First-principles data

PBE0-D3(BJ)//ωB97X-D3(BJ) predicts that NbI5 + BCl3 → NbClI4 + BCl2I (gas-phase ligand exchange) (remark: not checked against measurements) has a transition-state enthalpy at 298 K (relative to the separated reactants, singlet path, step 2 of 2) of 17.5 kJ/mol.